Computed values

crystal, symmetry, system, functional, remark, result
amorphous Ga2O3, -, "Ga atom (bonded to 5 O; 3.89 Å from the defect) at interstitial H (charge -1; as H on metal; nearest metals Ga at 1.5 Å, Ga at 2.5 Å, Ga at 2.8 Å, Ga at 3.2 Å and Ga at 3.4 Å)", HSE06 on r²SCAN geometries, such values missed their lab check; a learned potential made the glass; usually not the lowest form at this charge, ⁷¹Ga quadrupole coupling C_Q (eQV_zz/h) -23.0 MHz
diamond cubic Si, Fd-3m, "Tc on Si's site, net spin 2 μB at charge +1 and 1 μB at charge 0", DD-r²SCAN, such values missed their lab check, "E_em for electron capture at q = +1 (vertical, if radiative) 1.02 eV; Franck-Condon photoionization energy for hole release from charge +1 0.13 eV"
zinc-blende GaP, F-43m, "Si on Ga's site next to a vacancy of Ga, charge -2, atom: Si with 4 P at 2.22 to 2.30 Å, part of the defect", r²SCAN ΔSCF, such values missed their lab check; one k-point can split like atoms by about 0.3 eV; the frozen core may make Si's shifts 10 to 20% too large, Si 2p XPS chemical shift vs. Si on the Ga site (q = +1) -1.06 eV; Si 2p initial-state CLS vs. Si_Ga (q = +1) -1.06 eV; core-hole screening contribution to the Si 2p binding-energy shift with respect to substitutional Si_Ga with charge +1 0.00 eV
amorphous phase of In-Ga-Zn-O with 3:1:1 cation stoichiometry, -, "O atom (bonded to 2 In and 2 Zn; 2.36 Å from the defect) at an O vacancy with one H 2.7 Å away (charge -1; as H on metal; the missing O was bonded to 4 In; the metals nearest to the vacant site are In at 1.9 Å, In at 2.3 Å, In at 2.6 Å, In at 2.7 Å and In at 2.8 Å)", r²SCAN, "not checked against measurements; a learned potential made the glass; it may ionize in a larger cell; metals trap two of the electrons, and in HSE06 such forms are almost never as stable as charge +1; without the cell's charged background, about 0.2 eV higher per unit of positive charge; with the core hole its sign may differ", initial-state O 1s binding energy relative to the average for oxygen in the defect-free film -0.13 eV; defect-induced initial-state shift in the O 1s binding energy of the same atom -0.16 eV
amorphous InGaZnO4, -, "Ga atom (bonded to 4 O; 3.87 Å from the defect) at an O vacancy with one H 2.1 Å away (charge -1; as H on metal; the missing O was bonded to 1 Ga and 2 Zn; the metals nearest to the vacant site are Zn at 1.4 Å, Ga at 1.6 Å, Zn at 2.8 Å, Zn at 3.4 Å and Zn at 3.6 Å)", r²SCAN, "not checked against measurements; a learned potential made the glass; metals trap two of the electrons, and in HSE06 such forms are almost never as stable as charge +1; without the cell's charged background, about 0.2 eV higher per unit of positive charge; with the core hole its sign may differ", initial-state Ga 1s binding energy relative to the average for gallium in the defect-free film -0.01 eV; defect-induced initial-state shift in the Ga 1s binding energy of the same atom -0.26 eV
zinc-blende InP, F-43m, "N on P's site next to a vacancy of P, charge 0, spin 1/2, about C1 symmetry, nucleus: P with 4 In at 2.54 to 2.64 Å, 2.64 Å from the atom with the most spin, mean of 2 alike", HSE06, this charge is never the stable one; the isotropic part lacks core polarization, A_iso(³¹P) 176 MHz; b(³¹P) (A∥ = a + 2b) 20.1 MHz
SiH3SiH2 adsorbed on Ru/Si-terminated CsCl-type RuSi(110) precovered with 6.2 CO per nm², -, 0.97 nm² cell, rev-vdW-DF2, -, q_Bader(ads) 0.14 e; work function shift upon adsorption -0.31 eV; harmonic ν_max of the adsorbate 2194 1/cm
gaseous Ta(NMe2)2, -, name: bis(dimethylamido)tantalum, binary-encounter-Bethe (BEB) theory on G0W0 levels//ωB97X-D3(BJ), not checked against measurements, Maxwellian EII rate coefficient at kT_e = 2 eV 3.9e-15 m³/s; Maxwellian EII rate coefficient at kT_e = 3 eV 1.6e-14 m³/s; Maxwellian EII rate coefficient at kT_e = 5 eV 6.2e-14 m³/s; Maxwellian EII rate coefficient at kT_e = 10 eV 2.3e-13 m³/s
orthorhombic NiSi, No. 62, Cl on Si's site near Si on Ni's site, r²SCAN, another form has nearly the same energy, relaxation volume in a 192-site supercell 13.9 Å³; minimum interatomic distance between the defect atom and Ni 2.22 Å; net atomic charge of the Cl defect atom from Bader analysis -0.59 e
Os adatom on Rh(111), -, -, transition-state theory on RPBE with PBEsol's prefactor, the same calculation in r2SCAN+rVV10 missed its lab check on barriers; functionals disagree on its spin, site-to-site jump frequency per path along the easiest direction at 25 °C 3.4e+07 s⁻¹; site-to-site jump frequency per path along the easiest direction at 100 °C 3.4e+08 s⁻¹; site-to-site jump frequency per path along the easiest direction at 250 °C 4.6e+09 s⁻¹; site-to-site jump frequency per path along the easiest direction at 400 °C 2e+10 s⁻¹
a-InGaO (In:Ga = 2:1), -, "Ga atom (bonded to 5 O; 3.33 Å from the defect) at an O vacancy holding one H (charge +1; as H on metal; the missing O was bonded to 1 In and 2 Ga; nearest metals In at 1.6 Å, Ga at 1.9 Å, Ga at 3.2 Å, In at 3.2 Å and Ga at 3.3 Å)", LAK on r²SCAN geometries, such values missed their lab check; a learned potential made the glass; includes a lasting rearrangement of the glass, ⁷¹Ga quadrupole coupling C_Q (eQV_zz/h) -17.5 MHz
SiH3SiH2SiH2 on the Co/Si-terminated (100) surface of CoSi at an initial CH2CHCH2 coverage of 3.4 nm⁻², -, 1.17 nm² surface supercell, r²SCAN+rVV10//rev-vdW-DF2, "the same calculation in rev-vdW-DF2 missed its lab check on clean surfaces; the layer rearranges into a higher form than its reference, and a lower one may exist; an adsorbate has partly split; an adsorbed state may be short-lived; the slab's lower magnetic state isn't used", "change in adsorbate binding energy from the clean surface (positive = weakened, negative = strengthened) 2.31 eV"
otherwise adsorbate-free β2(2×4) GaAs(001), -, "reaction Ga(C2H5)2* → GaC2H5* + H* + C2H4(g) (β-hydride elimination; the group's β H atom goes to a surface As atom that is two bonds from its site) at a threefold atom at the trench's edge and the dimer atom that it bears (Ga-H and As-Ga(C2H5)2), surface cell area 2.55 nm²", r²SCAN+rVV10, -, ZPE correction to E_a (initial state of the path as reference) -0.17 eV
one carbon atom incorporated on the titanium sublattice of TiSi at 5.1 Å below the Si/Ti-terminated (210) face, -, "axes b < c < a, C relaxes off the site", rev-vdW-DF2, this method missed its lab check on pure metals, "reaction energy for C substitution on the Ti site, consuming CH4(g) and producing 2 H2(g) and Ti(s) 5.46 eV"
amorphous In-Ga oxide (In:Ga = 3:1), -, "O atom (bonded to 1 In and 2 Ga at 1.84 to 2.12 Å), defect-free, quenched sample 8", LAK on r²SCAN geometries, such values missed their lab check; a learned potential made the glass, electric quadrupole coupling constant C_Q of the O-17 nucleus -5.37 MHz
HfZrO4, Pc, "Co on Hf's site, polar orthorhombic phase, Hf and Zr in alternate (001) planes, charge -3, spin 1, about C1 symmetry, nucleus: O with 1 Zr at 2.01 Å, 1 Hf at 2.04 Å and 1 Co at 2.07 Å, 2.07 Å from the atom with the most spin", DD-PBE0 on HSE06 geometries, -, a_iso(¹⁷O) -11.5 MHz; anisotropic part b of the ¹⁷O hyperfine interaction (A∥ = a_iso + 2b) -1.56 MHz; e²qQ/h for ¹⁷O -1.69 MHz; Voronoi atomic spin population ρ 0.011 electrons